First-principles data

formula	space group	method	remark	result
thorium titanate	C2/c, monoclinic	r²SCAN	-	d$_{min}$(Ti–first shell) 1.863 Å; distance from Ti to its farthest first-shell neighbor 2.019 Å
Sr2HfTiO6	Amm2	r²SCAN	doubtful	d$_{min}$(Ti–first shell) 1.856 Å